Calculated properties

Task: estimate the r2SCAN result for an O atom (bonded to 2 In and 2 Zn at 1.96 to 2.17 Å) in amorphous InGaZnO4 of low density (5.53 g/cm³) (defect-free, quenched sample 1) (remark: such values missed their lab check; a learned potential made the glass).
Answer: quadrupole coupling C_Q of ¹⁷O 3.24 MHz and field-gradient asymmetry η 0.18